First-principles data

Na3B5O9·H2O (Pca21) / r2SCAN meta-GGA / H–O nearest-neighbor distance 0.98 angstrom / B–O nearest-neighbor distance 1.36 angstrom / Na–O nearest-neighbor distance 2.26 angstrom
Ca3Ag2 (P4/mbm) / r2SCAN meta-GGA / shortest Ag–Ag bond length 2.90 angstrom / Ca–Ag nearest-neighbor distance 3.22 angstrom
KNa2MgH5 (Immm) / r2SCAN meta-GGA / Mg–H nearest-neighbor distance 1.91 angstrom / Na–H nearest-neighbor distance 2.32 angstrom / K–H nearest-neighbor distance 2.87 angstrom
LaMgBi3 (Pbcm) / r2SCAN+rVV10 / Mg–Bi nearest-neighbor distance 3.07 angstrom / shortest Bi–Bi bond length 3.21 angstrom / La–Bi nearest-neighbor distance 3.34 angstrom
C8H8N2S2 (P21/c) / r2SCAN+rVV10 / H–N nearest-neighbor distance 1.02 angstrom / C–H nearest-neighbor distance 1.08 angstrom / C–N nearest-neighbor distance 1.32 angstrom / shortest C–C bond length 1.39 angstrom / C–S nearest-neighbor distance 1.68 angstrom
MgZrInGa (Pmmm) / r2SCAN meta-GGA / Mg–In nearest-neighbor distance 2.99 angstrom / Zr–Ga nearest-neighbor distance 2.99 angstrom
Y2PO (Pmmn) / r2SCAN meta-GGA / Y–O nearest-neighbor distance 2.23 angstrom / Y–P nearest-neighbor distance 2.85 angstrom
Mg2Pd4BiSb (R-3m) / r2SCAN meta-GGA / Pd–Sb nearest-neighbor distance 2.73 angstrom / Mg–Pd nearest-neighbor distance 2.77 angstrom / Pd–Bi nearest-neighbor distance 2.89 angstrom
Sr5P3H (P63/mcm) / r2SCAN+rVV10 / Sr–H nearest-neighbor distance 2.80 angstrom / Sr–P nearest-neighbor distance 3.00 angstrom
C11H9F2N5OS (P-1) / r2SCAN+rVV10 / H–N nearest-neighbor distance 1.02 angstrom / C–H nearest-neighbor distance 1.08 angstrom / C–O nearest-neighbor distance 1.24 angstrom / C–N nearest-neighbor distance 1.30 angstrom / shortest N–N bond length 1.30 angstrom / C–F nearest-neighbor distance 1.35 angstrom
Sc4Ag2GaAl (R-3m) / r2SCAN meta-GGA / Sc–Ag nearest-neighbor distance 2.87 angstrom / Sc–Ga nearest-neighbor distance 2.88 angstrom / Sc–Al nearest-neighbor distance 2.97 angstrom
SrCa4Au5 (P4/mmm) / r2SCAN meta-GGA / Ca–Au nearest-neighbor distance 3.10 angstrom / Sr–Au nearest-neighbor distance 3.29 angstrom